* moly disilicide in #139, free-standing (110) nanofilm (thickness 2.94 nm), 13 atomic layers thick, top surface covered by an ordered hydrogen overlayer at 5.6 atoms nm⁻², T = 300 K, current ∥ [1-1-1], from atomic-sphere projections: r2SCAN relative surface-state contribution to the ballistic conductance (states with over 75% weight within 5 Å of the surface) 51 %
* uncoated RuO2(110) substrate, ordered monolayer of the carboxylic acid C19H38O2 (R-COOH → RCOO* + H*, R = octadecyl, H* on a surface anion), Γ = 2.55 molecules nm⁻², 1/cell: rev-vdW-DF2 (remark: this kind of calculation missed its lab check; r2SCAN+rVV10's magnetism here may be an artefact; such tilts were far too large; without spin, though the layer may be magnetic) θ_tilt of the chains (vs surface normal) 64 degrees
* C vacancy near the interface of SiO2 on the polar faces of 4H-SiC (model 3), 0.7 Å inside 4H-SiC from interface 2, where its C face (000-1) meets SiO2, site bonded to 4 Si: HSE06 (remark: one site in one model; the defect moves or rebonds away from this site; includes a wider rearrangement of the stack; not converged with the cell's size; this method missed its lab check; includes rebonding) mass-weighted displacement ΔQ between charge states +2 and 0 10.4 amu^½ Å
* hexagonal La2O3 in P-3m1, C on O's site, net spin 0 μB at charge +4 and 1 μB at charge +3, in a metastable form at charge +4: r2SCAN (remark: one charge is never the lowest (negative U); such values missed their lab check) E(q = +4, Req of q = +3) − E(q = +4, Req of q = +4) 1.22 eV, Huang–Rhys S of the final charge state +4 after a vertical transition at the geometry of charge state +3 38, effective phonon energy ħΩ in charge state +4, along the +4/+3 configuration coordinate 28 meV, E(q = +3, Req of q = +4) − E(q = +3, Req of q = +3) 1.18 eV, Huang–Rhys S of the final charge state +3 after a vertical transition at the geometry of charge state +4 39, effective phonon energy ħΩ in charge state +3, along the +4/+3 configuration coordinate 25 meV